PdCoOS (space group R3m), -2% biaxial strain in the (11-20) plane by PET-MAD-S 1.6 (machine-learned potential) -> strain energy 11.55 meV per atom, direction-averaged in-plane stress σip (positive for tension) -7.476 GPa
Ge₅SiN₈ (space group R3̄m), ε_biax = +3% in the (0001) plane by PBE+D3(BJ) (remark: doubtful: it includes the strain energy of another functional's geometry) -> strain energy 21.45 meV per atom
BiAgCl₄, 2D sheet, +2% uniaxial strain along the shortest lattice vector by PET-OMat-S (machine-learned potential) -> strain energy 1.473 meV per atom, uniaxial membrane stress (negative in compression) 0.462 N/m
Ag2Cd (space group Immm), +1.2% biaxial strain in the (001) plane by PET-OMat-S (machine-learned potential) -> strain energy 1.759 meV per atom, direction-averaged in-plane stress σip (positive for tension) 1.239 GPa
W₂GaCuO₈ (space group P2), ε_biax = +0.5% in the (010) plane by PET-OMat-S+D3(BJ) (machine-learned potential) -> strain energy 0.444 meV per atom, direction-averaged in-plane stress σip (positive for tension) 1.293 GPa
Bi2Se3 (space group Pnma), -4.5% biaxial strain in the (010) plane by PBE+D3(BJ) -> strain energy 25.49 meV per atom, direction-averaged in-plane stress σip (positive for tension) -3.456 GPa
NbTaN₂ (space group Imm2), uniaxial [001] strain of +1% by DFT-PBE -> strain energy 1.631 meV per atom, σ (uniaxial, tension positive) 5.158 GPa
anti-K2NiF4-type Ba₄As₂O, ε_biax = +1.6% in the (100) plane by SevenNet-l3i5 (machine-learned potential) -> strain energy 3.407 meV per atom, direction-averaged in-plane stress σip (positive for tension) 0.979 GPa
V₂TiZrN₄ (space group P2/m), ε_biax = +1.2% in the (001) plane by MACE-MPA-0 (machine-learned potential) -> strain energy 2.922 meV per atom, direction-averaged in-plane stress σip (positive for tension) 3.977 GPa
PtPI, sheet, +2% biaxial strain in its plane by PET-MAD-S 1.6 (machine-learned potential) -> strain energy 7.917 meV per atom, average in-plane stress σ2D (+ tensile, − compressive) 1.608 N/m
Zr₂Si (space group I4/mcm), (001) in-plane biaxial strain of +4.5%, no out-of-plane cell relaxation by PET-MAD-S 1.6 (machine-learned potential) -> strain energy 65.68 meV per atom, direction-averaged in-plane stress σip (positive for tension) 11.35 GPa
NbP (space group I4₁md), ε_biax = +3% in the (110) plane by DFT-PBE -> strain energy 34.45 meV per atom, direction-averaged in-plane stress σip (positive for tension) 11.05 GPa